Computed values

| Formula | Space group | Theory | Bulk elastic modulus [GPa] |
|---|---|---|---|
| NiIn$_{2}$ | I4/mcm, #140 | PET-OMat-S (machine-learned potential) | 57 |